{"formula": "orthorhombic ZrRh8Sb2(001)", "sg": "Immm", "case": "12.1 Å thick", "xc": "PET-OMAD-S (machine-learned potential)", "surface energy [J/m²]": 1.8}
{"formula": "monoclinic ordered GeSe0.5Te0.5(010)", "sg": "Cm", "case": "8.1 Å thick", "xc": "PET-MAD-S 1.6 (machine-learned potential)", "surface energy [J/m²]": 0.3}
{"formula": "tetragonal Nb5Ru3(110)", "sg": "P4/mmm", "case": "11.2 Å thick", "xc": "DFT-PBEsol", "surface energy [J/m²]": 2.4}
{"formula": "tetragonal Tl2HgSnTe4(100)", "sg": "I-42m", "case": "8.4 Å thick", "xc": "DFT-HSE06", "surface energy [J/m²]": 0.1}
{"formula": "L21 HfNi2Ga(110)", "case": "8.5 Å thick", "xc": "AM05", "remark": "doubtful: it includes the strain energy of another functional's geometry", "surface energy [J/m²]": 2.1}
{"formula": "monoclinic ordered In0.5Al0.5Se(100)", "sg": "C2/c", "case": "12.0 Å thick", "xc": "r2SCAN+rVV10", "surface energy [J/m²]": 0.2}
{"formula": "tetragonal yttrium tetraboride(101)", "sg": "P4/mbm", "case": "5.2 Å thick", "xc": "SevenNet-l3i5 (machine-learned potential)", "surface energy [J/m²]": 2.0}
{"formula": "rhombohedral Pt2NiIn4(10-11)", "sg": "R-3m", "case": "7.2 Å thick", "xc": "PET-OMat-S (machine-learned potential)", "surface energy [J/m²]": 0.6}
{"formula": "hexagonal RhAl3(0001)", "sg": "P6_3/mmc", "case": "15.5 Å thick", "xc": "r2SCAN+rVV10", "remark": "doubtful: it includes the strain energy of another functional's geometry", "surface energy [J/m²]": 1.7}
{"formula": "tetragonal YZnNiGe2(100)", "sg": "I-4m2", "case": "6.0 Å thick", "xc": "BEEF-vdW", "remark": "doubtful: it includes the strain energy of another functional's geometry", "surface energy [J/m²]": 1.2}
{"formula": "monoclinic Pd5Au(010)", "sg": "C2/m", "case": "12.4 Å thick", "xc": "HSE12s", "remark": "doubtful: it includes the strain energy of another functional's geometry", "surface energy [J/m²]": 1.5}
{"formula": "Na4GaI5", "sg": "C2/m", "case": "(110) surface, 8.6 Å film", "xc": "vdW-DF2", "remark": "doubtful: it includes the strain energy of another functional's geometry", "surface energy [J/m²]": 0.3}
{"formula": "Zr8Si", "sg": "I4/mmm", "case": "(001) surface, 6.3 Å film", "xc": "PET-OMat-S (machine-learned potential)", "surface energy [J/m²]": 1.4}
{"formula": "hexagonal Cu5Al(10-10)", "sg": "P-62m", "case": "7.6 Å thick", "xc": "r2SCAN+D4", "surface energy [J/m²]": 2.1}
{"formula": "MgO2", "sg": "Pa-3", "case": "(110) surface, 6.8 Å film", "xc": "PET-MAD-S 1.6 (machine-learned potential)", "surface energy [J/m²]": 2.0}
{"formula": "tetragonal ScNi2Zn(110)", "sg": "P4/mmm", "case": "4.4 Å thick", "xc": "DFT (LDA)", "remark": "doubtful: it includes the strain energy of another functional's geometry", "surface energy [J/m²]": 1.6}
{"formula": "hexagonal KLuO2(11-20)", "sg": "P6_3/mmc", "case": "6.7 Å thick", "xc": "MACE-MPA-0 (machine-learned potential)", "surface energy [J/m²]": 1.0}
{"formula": "Sc2N", "sg": "P63mc", "case": "(11-20) surface, 8.0 Å film", "xc": "HISS", "remark": "doubtful: it includes the strain energy of another functional's geometry", "surface energy [J/m²]": 1.7}
{"formula": "monoclinic ordered Sn0.5Ge0.5Te(010)", "sg": "Cm", "case": "10.7 Å thick", "xc": "optPBE-vdW", "remark": "doubtful: it includes the strain energy of another functional's geometry", "surface energy [J/m²]": 0.4}
{"formula": "tetragonal Ta2Nb2Mn(001)", "sg": "I4/mmm", "case": "8.1 Å thick", "xc": "PET-OMat-S (machine-learned potential)", "surface energy [J/m²]": 2.4}
{"formula": "monoclinic strontium mononitride(001)", "sg": "C2/m", "case": "19.9 Å thick", "xc": "DFT-r2SCAN", "surface energy [J/m²]": 0.6}
{"formula": "Co7Cu", "sg": "Imm2", "case": "(100) surface, 6.1 Å film", "xc": "DFT (LDA)", "remark": "doubtful: it includes the strain energy of another functional's geometry", "surface energy [J/m²]": 3.5}
{"formula": "tetragonal cadmium(II) fluoride(110)", "sg": "P4_2/mnm", "case": "18.1 Å thick", "xc": "r2SCAN+SOC", "surface energy [J/m²]": 0.5}
{"formula": "Mg5CdS6", "sg": "C2/m", "case": "(010) surface, 11.1 Å film", "xc": "DFT-r2SCAN", "surface energy [J/m²]": 1.0}
{"formula": "tetragonal Co2Ni3Cu2(100)", "sg": "I4mm", "case": "3.7 Å thick", "xc": "DFT-PBEsol", "surface energy [J/m²]": 2.5}
{"formula": "Y3C2", "sg": "R-3m", "case": "(11-20) surface, 9.0 Å film", "xc": "vdW-DF3-opt2", "remark": "doubtful: it includes the strain energy of another functional's geometry", "surface energy [J/m²]": 1.6}
{"formula": "MgAgSn", "sg": "F-43m", "case": "(110) surface, 13.7 Å film", "xc": "MS-B86bl", "remark": "doubtful: it includes the strain energy of another functional's geometry", "surface energy [J/m²]": 0.8}
{"formula": "orthorhombic cadmium diarsenide(010)", "sg": "Pna2_1", "case": "8.5 Å thick", "xc": "HISS", "remark": "doubtful: it includes the strain energy of another functional's geometry", "surface energy [J/m²]": 0.9}
{"formula": "orthorhombic ordered In0.5Ga0.5Sb(010)", "sg": "Pmc2_1", "case": "7.7 Å thick", "xc": "DFT-HSE06", "remark": "doubtful: it includes the strain energy of another functional's geometry", "surface energy [J/m²]": 0.4}
{"formula": "rhombohedral Ga2Al2N3P(11-20)", "sg": "R3m", "case": "4.9 Å thick", "xc": "PET-OMat-S (machine-learned potential)", "surface energy [J/m²]": 1.2}
{"formula": "tetragonal Nb2Rh(100)", "sg": "I4/mcm", "case": "12.4 Å thick", "xc": "SCAN+rVV10", "remark": "doubtful: it includes the strain energy of another functional's geometry", "surface energy [J/m²]": 2.8}
{"formula": "C40 VSi2", "sg": "P6222", "case": "(11-20) surface, 7.5 Å film", "xc": "r2SCAN+D3(BJ)", "surface energy [J/m²]": 2.8}